First-principles data

Cs2GeClF5 [I4mm, tetragonal] | HSE06 hybrid DFT | calculated Eg 6.46 eV
LiCoCrF6 [P42nm] | r²SCAN+U | magnetic moment 0.00 μ_B/atom
La3Lu4Th4 [I4/mmm, tetragonal] | r2SCAN meta-GGA | ΔHf 0.05 eV atom⁻¹
K2LiWCl6 [Fm-3m] | r²SCAN+rVV10 | maximum local moment m_max 1.77 μB | μ_0M_s 0.00 T | magnetic energy difference ΔE = E_other − EFM (lowest-energy other order) -15 meV per magnetic atom